Mg$_{3}$Sc$_{2}$O$_{6}$ (R3m, no. 160) was studied in r2SCAN, where its orientationally averaged effective hole mass (harmonic average) equals 1.412 m_e, its arithmetic mean of the Voigt and Reuss shear moduli equals 61.19 GPa, its VRH Young's modulus equals 160.8 GPa, its second-order elastic constant C$_{11}$ equals 244.4 GPa and its second-order elastic constant C$_{12}$ equals 138.2 GPa.
Within PBEsol, Cs$_{2}$K$_{2}$Mg$_{4}$Sb$_{3}$As (I4mm, no. 107) is found to have an orientationally averaged effective hole mass (harmonic average) of 0.498 m_e, an arithmetic mean of the Voigt and Reuss shear moduli of 12.36 GPa, a VRH Young's modulus of 30.80 GPa, a second-order elastic constant C$_{11}$ of 51.40 GPa and a second-order elastic constant C$_{12}$ of 7.85 GPa.
ScGaN$_{2}$ (Cm, no. 8) was studied in r2SCAN, where its orientationally averaged effective hole mass (harmonic average) equals 0.380 m_e.
Within AM05, Ca$_{4}$H$_{6}$BrCl (C2/m, no. 12) (+1.5% [010] uniaxial strain) is found to have an orientationally averaged effective hole mass (harmonic average) of 0.210 m_e.
Within HSE06+D3(BJ), C$_{12}$H$_{12}$Cl$_{4}$N$_{2}$Ni (P$\bar{1}$, no. 2) (at the lattice parameters of C$_{12}$H$_{12}$Cl$_{4}$N$_{2}$Pd) (remark: doubtful) is found to have an orientationally averaged effective hole mass (harmonic average) of 3.345 m_e.
Within LDA, anosovite-type Ta$_{3}$N$_{5}$ (applied [001]–[010] shear of +4.5%) is found to have an orientationally averaged effective hole mass (harmonic average) of 0.556 m_e.
LaSn$_{2}$BiO$_{6}$ (R$\bar{3}$, no. 148) (at the lattice parameters of LaSn$_{2}$TaO$_{6}$) was studied in PBEsol, where its orientationally averaged effective hole mass (harmonic average) equals 1.277 m_e.
Within mBJ, AgZnInTe3 (Cm) is found to have an orientationally averaged effective hole mass (harmonic average) of 0.693 m_e.
wurtzite CdSe (P63mc) (+2.25% shear strain between [11-20] and [0001]) was studied in r2SCAN, where its orientationally averaged effective hole mass (harmonic average) equals 0.299 m_e, its E$_{strain}$ equals 0.587 meV per atom and its shear stress equals 0.289 GPa. As measured, unstrained CdSe (P63mc) has a hole mass of 0.6 m_e.
Within PBEsol, Ag$_{3}$TaSSe$_{3}$ (R3m, no. 160) (+1% biaxial strain parallel to (11$\bar{2}$0)) is found to have an orientationally averaged effective hole mass (harmonic average) of 0.632 m_e, an E$_{strain}$ of 0.731 meV per atom and an average of the two in-plane principal stresses (tension taken as positive) of 0.444 GPa.
Within r2SCAN, Al$_{3}$SiCP$_{2}$N (Cm, no. 8) (remark: doubtful: the gap is so narrow that the bands may be inverted) is found to have an orientationally averaged effective hole mass (harmonic average) of 0.395 m_e.
C$_{4}$H$_{8}$N$_{10}$O$_{8}$ (P$\bar{1}$, no. 2) (-1.5% biaxial strain parallel to (001)) was studied in r2SCAN+D3(BJ) (remark: doubtful), where its orientationally averaged effective hole mass (harmonic average) equals 7.398 m_e.
Within SCAN, BaAlInPo$_{4}$ (P4$_{2}$22, no. 93) is found to have an orientationally averaged effective hole mass (harmonic average) of 0.203 m_e.
rhombohedral LaAlO$_{3}$ (R$\bar{3}$c, no. 167) (applied [1$\bar{1}$00]–[11$\bar{2}$0] shear of +2.4%) was studied in MGGAC, where its orientationally averaged effective hole mass (harmonic average) equals 1.525 m_e.
Within r2SCAN, brownmillerite Sr$_{2}$In$_{2}$O$_{5}$ (+0.8% biaxial strain parallel to (100)) (remark: doubtful) is found to have an orientationally averaged effective hole mass (harmonic average) of 0.764 m_e.
Sc$_{2}$In$_{2}$GaN$_{5}$ (R3m, no. 160) was studied in r2SCAN, where its orientationally averaged effective hole mass (harmonic average) equals 0.469 m_e.